Simulation summary

Within DFT-PBEsol, PbZrO3 (space group No. 221) (using the PbTiO3 cell parameters) is found to have an electron effective mass of 0.24 m_e.